reaction Ti(NH2)CpCl* → Ti(NH2)(Cp)* + Cl* on N/Ti-terminated TiN(100) / harmonic transition-state theory on optB88-vdW//rev-vdW-DF2 (remark: the same calculation in rev-vdW-DF2 missed its lab check on barriers) / log10 k_f(200 °C) in s⁻¹: 4.7 / log10 k_f(300 °C) in s⁻¹: 6.1 / log10 k_f(400 °C) in s⁻¹: 7.2 / base-10 logarithm of the per-site reverse rate constant in s⁻¹ at 300 °C and unit coverages: 11.5
otherwise H-passivated 4H-SiC(0001̄) surface with bilayer-high steps, reaction NH2* → NH2(g) (desorption of a radical) at a surface Si atom at a step's edge, neighbouring Si atom carrying H, lateral cell area 2.62 nm² / ωB97M-V//r2SCAN+rVV10 (remark: not checked against measurements) / desorption energy: 4.82 eV
zinc-blende SiGe (F-43m), Mn on Si's site, an ordered alloy, net spin 4 μB at charge -1 and 5 μB at charge -2 / DFT-r2SCAN (remark: such values missed their lab check) / PL FWHM (0 K, hole capture, initial charge -2): 0.05 eV
Ta-O bond breaking by H₂O₂(aq), without O-O scission, in Ta₂O₅ modeled as a TaO(OH)₂-OTaO(OH)₂ cluster, with 3 extra explicit water molecules and 1 M etchant, route where the new group first attaches to the metal / r2SCAN-D4/SMD//B3LYP-D4 (remark: this method missed its lab check; includes the metal's uptake of water; the metal may hold too few waters; forms with a further bridge, which can be much lower, were left out) / relative Gibbs energy of the pre-reactive complex (25 °C, separated reactants as zero): -71.0 kJ/mol / activation free energy from the separated reactants to the first transition state (Ta–O bond formation) at 25 °C: -51.0 kJ/mol / ΔG of the first intermediate (bond unbroken, new non-aqua ligand on the metal) vs. separated reactants at 25 °C: -60.3 kJ/mol / relative Gibbs energy ΔG of INT2 (bond uncleaved, incoming non-water group bound to the metal, 25 °C, separated reactants as zero): -87.0 kJ/mol / Gibbs free energy of TS3 (Ta–O bond formation with H transfer) relative to the separated reactants at 25 °C: -57.4 kJ/mol / free-energy change from the separated reactants to the third intermediate at 25 °C (scissile bond intact, incoming non-water group coordinated to the metal): -116.5 kJ/mol
Mo(110) with a terrace Cl coverage of 5.4 nm⁻², etch step *MoO2 + *Cl → MoO2Cl(g) (the Mo is an adatom, and takes Cl from the terrace), simulation cell with a 1.12 nm² cross-section parallel to the surface / r2SCAN+rVV10 / r(Mo-Cl) at the TS, bond formed: 2.72 Å / Mo–Cl separation at the saddle point (shortest of 3 bonds broken in the reaction): 2.54 Å / length of the longest of 3 scissile Mo-Cl bonds in the transition-state geometry: 3.92 Å / lower limit of the imaginary vibrational frequency at the transition state: 72 cm^-1
hcp Cd, r2SCAN-optimized geometry / PBEsol + Boltzmann transport with a constant relaxation time (remark: the same calculation in r2SCAN missed its lab check on Hall coefficients for a constant mean free path; the mean Hall coefficient's sign depends on the scattering that is assumed) / ordinary Hall effect (OHE) coefficient in a weak a-axis magnetic field at 295 K (negative for electrons): -0.822 ×10⁻¹⁰ m³/C / ordinary Hall resistivity per unit field ρ_H/B at 295 K for weak B along c (negative for electron-like conduction): 1.05 ×10⁻¹⁰ m³/C / 295 K ordinary Hall coeff. (low field, avg. over directions, − for electrons, + for holes): -0.198 ×10⁻¹⁰ m³/C
a-InGaZnO₄ (cooling rate 3 K/ps), Zn atom (bonded to 4 O; 3.69 Å from the defect) at an O vacancy (charge +2; the missing O was bonded to 2 In, 1 Ga and 1 Zn; nearest metals In at 2.4 Å, In at 2.5 Å, Zn at 2.5 Å, Ga at 2.9 Å and Ga at 3.4 Å) / LAK on r2SCAN geometries (remark: such values missed their lab check; a learned potential made the glass; the sign means little, as η is near 1) / zinc-67 quadrupolar coupling C_Q: 34.5 MHz
the gas-phase dissociative electron attachment e⁻ + IrH(CO) → IrH⁻ + CO / ωB97M-V//ωB97X-D3(BJ) (remark: not checked against measurements) / thermochemical onset at 0 K: 0.95 eV
reaction [HfF(H₂O)₇]³⁺ + F⁻ ⇌ [HfF₂(H₂O)₆]²⁺ + H₂O in aqueous solution / ωB97M-V/SMD//B3LYP-D4 with 12 explicit outer waters plus a DLPNO-CCSD(T) correction found without them (remark: the same calculation in ωB97M-V/SMD missed its lab check; the method's mean absolute error on like measurements is 2.3 log units) / log₁₀ K_bind (25 °C): 7.9
a shorted capacitor of polar (Pca21) Hf0.5Zr0.5O2 (001) between W(110) electrodes, 8 cation planes thick, ordered alloy, bcc W strained to fit the film, abrupt single-domain model, polarization counted from cubic fluorite, with 1 O removed for each outermost cation at its top interface, polarized toward the top interface / HSE06 band edges on the r2SCAN+rVV10 line-up (remark: this method missed its lab check) / n-type Schottky barrier with polarisation pointing away from the interface: 1.80 eV / n-type Schottky barrier with polarisation pointing towards the interface: 0.90 eV / hole Schottky barrier height with polarization pointing away from the interface: 3.94 eV / E_F − E_V at the interface that the polarisation points towards: 4.84 eV
monoclinic HfO2 (P21/c), interstitial Ni, charge +3, spin 1/2, about C1 symmetry, nucleus: O with 4 Hf at 2.15 to 2.27 Å, 2.62 Å from the atom with the most spin / DFT-HSE06 / site-projected net spin of p character (PAW sphere): 0.043 electrons
C on O's site in a stack of amorphous Al₂O₃ between Mo(110) electrodes with 6.2 more O per nm², interface 1, a-Al₂O₃ side, 8.9 Å from the electrode's surface plane, site bonded to 3 Al, 8.9×10¹³ /cm² / DFT-r2SCAN (remark: one site in one model) / charge state q(E_F = E_F,electrode): -1 e / defect-induced gain in Bader electrons of the electrode: -0.45 / carbon Bader charge: -2.31 e / closest-neighbor bond length of the C atom, to Al: 1.84 Å
gas-phase reaction Sb(OtBu)3 + NH3 → Sb(NH2)(OtBu)2 + tBuOH / transition-state theory on ωB97M-V//PBE0-D3(BJ) (remark: not checked against measurements; the barrier from the reactants' complex may be much higher) / log10 of the reaction frequency per molecule (s⁻¹) in 100 Pa of co-reactant at 200 °C: -4.5 / log10 of the reaction frequency per molecule (s⁻¹) in 100 Pa of co-reactant at 300 °C: -3.3 / log10 of the reaction frequency per molecule (s⁻¹) in 100 Pa of co-reactant at 400 °C: -2.5
amorphous SiO₂ bearing 4.1 silicon-bound CH₃ groups per square nanometer, O atom (in a molecule with no bond to the surface; bonded to C; accepting an H bond from O) of intact adsorbed hexafluoroacetylacetone (enol), adsorbed at a surface density of 0.69 × 10¹⁴ per cm² / HSE06 ΔSCF on r2SCAN+rVV10 geometries (remark: its lab check passed, but had no case like this; one small patch, and a learned potential made the glass; at best metastable, as a reacted form is lower) / O 1s BE (vs. E_vac of the adsorbate-free surface, one-point calibration to experiment): 537.40 eV / O 1s binding energy shift relative to the substrate peak: 0.13 eV
α-Al₂O₃, iron in an interstitial position, charge -1, spin 1/2, about C1 symmetry, nucleus: Fe with 3 O at 1.86 to 2.08 Å and 3 Al at 2.14 to 2.26 Å, part of the defect and with the most spin / DD-PBE0 on HSE06 geometries (remark: this charge is never the stable one) / spin density integrated over the atom's Voronoi cell: 1.290 electrons
β-Si3N4 (P63/m), vanadium (V, which isn't a vacancy) on Si's site, charge +1, atom: Si with 4 N at 1.72 to 1.77 Å, 3.1 Å from the defect / PBEsol ΔSCF on r2SCAN geometries (remark: such values missed their lab check; the frozen core may make Si's shifts 10 to 20% too large) / ΔBE(Si 2p) vs. defect-free bulk: 0.54 eV